Computed values

Formula & Symmetry & System & Method & Remark & Unpaired electrons (charge +2) & Unpaired electrons (charge +1) & Unpaired electrons (charge 0) & Unpaired electrons (charge -2) \\
\hline
monoclinic barium aluminum niobium oxide (BaAlNbO$_{5}$) & C2/c & O$_{i}$ defect & r2SCAN with HSE06 band edges & further charges may be stable & 0.00 & 1 & 0.00 & 0.00 \\